Computed values

Q: What does PBEsol+DMFT give for Cu<sub>3</sub>Ni<sub>3</sub>Sn<sub>2</sub> in Pm (ε<sub>biax</sub> = +2.4% in the (010) plane)?
A: The calculated band gap is 0.00 eV.

Q: What does HSE06 give for HgAg<sub>4</sub> in Immm?
A: The calculated band gap is 0.00 eV.

Q: What does r²SCAN give for gamma-MnS in P63mc (at 1.5 GPa) (remark: not the ground state)?
A: The calculated band gap is 0.77 eV.

Q: What does r2SCAN+rVV10 give for Ti<sub>8</sub>NiCu<sub>3</sub> in P4/mmm?
A: The calculated band gap is 0.00 eV.